{"formula": "K4 O19 S4 V2", "sg": "P-1", "xc": "DFT-r2SCAN", "stiffness coefficient c24 [GPa]": 3.0, "stiffness coefficient c25 [GPa]": 1.2, "stiffness coefficient c26 [GPa]": 0.5, "stiffness coefficient c34 [GPa]": -3.1, "stiffness coefficient c35 [GPa]": 2.0, "stiffness coefficient c36 [GPa]": -0.2}
{"formula": "Ba2 Bi2 S1 Sr2", "sg": "I4/mmm", "xc": "r2SCAN+rVV10", "stiffness coefficient c11 [GPa]": 82.1, "stiffness coefficient c12 [GPa]": 8.1, "stiffness coefficient c13 [GPa]": 11.7, "stiffness coefficient c33 [GPa]": 75.2, "stiffness coefficient c44 [GPa]": 13.7, "stiffness coefficient c66 [GPa]": 17.6}
{"formula": "Mg1 Mn4 Nb4 O24 Ta4", "sg": "P1", "xc": "r2SCAN+U", "stiffness coefficient c24 [GPa]": 13.0, "stiffness coefficient c25 [GPa]": 4.1, "stiffness coefficient c26 [GPa]": -1.8, "stiffness coefficient c34 [GPa]": 7.2, "stiffness coefficient c35 [GPa]": 7.4, "stiffness coefficient c36 [GPa]": -3.2}
{"formula": "Sn5F12", "sg": "P21/c", "xc": "DFT-r2SCAN", "stiffness coefficient c11 [GPa]": 38.9, "stiffness coefficient c12 [GPa]": 7.6, "stiffness coefficient c13 [GPa]": 4.9, "stiffness coefficient c22 [GPa]": 27.2, "stiffness coefficient c23 [GPa]": 4.9, "stiffness coefficient c33 [GPa]": 17.8}
{"formula": "In1 La1 Pd1 Pt1", "sg": "P-3m1", "xc": "DFT-r2SCAN", "stiffness coefficient c11 [GPa]": 157, "stiffness coefficient c12 [GPa]": 90.7, "stiffness coefficient c13 [GPa]": 65.1, "stiffness coefficient c33 [GPa]": 119, "stiffness coefficient c44 [GPa]": 32.0, "stiffness coefficient c14 [GPa]": 2.3}
{"formula": "Ni4Fe4PdS8", "sg": "F-43m", "xc": "DFT-r2SCAN", "stiffness coefficient c11 [GPa]": 115, "stiffness coefficient c12 [GPa]": 65.8, "stiffness coefficient c44 [GPa]": 34.6}
{"formula": "CaLaB12", "sg": "P4/mmm", "xc": "DFT-r2SCAN", "stiffness coefficient c11 [GPa]": 471, "stiffness coefficient c12 [GPa]": 18.0, "stiffness coefficient c13 [GPa]": 17.1, "stiffness coefficient c33 [GPa]": 467, "stiffness coefficient c44 [GPa]": 69.5, "stiffness coefficient c66 [GPa]": 73.6}
{"formula": "Cu1 Te5 Y6", "sg": "C2/m", "xc": "r2SCAN+rVV10", "stiffness coefficient c44 [GPa]": 47.7, "stiffness coefficient c55 [GPa]": 48.2, "stiffness coefficient c66 [GPa]": 36.7, "stiffness coefficient c15 [GPa]": -14.4, "stiffness coefficient c25 [GPa]": 15.2, "stiffness coefficient c35 [GPa]": 0.3}